monoclinic TlHSe (Pm, no. 6)
functional: rev-vdW-DF2
computed minimum direct energy gap: 0.983 eV